Compound; Case; Theory; Remark; Infrared band strength per cell for out-of-plane polarisation [km/mol]
(101) surface of α-cristobalite SiO2 with 4.9 Q³ silanols/nm²; "band of the C-C stretch of CH3 bonded to C (mixed with the rock of CH3 bonded to C; the lower in wavenumber of 2 such; 4 modes per cell) at the reacting site after the step O-H* + Hf(NEt2)4 → O-Hf(NEt2)3* + HNEt2, supercell cross-section 1.6 nm²"; PBEsol; "not checked against measurements; the product may have lower forms"; 6.9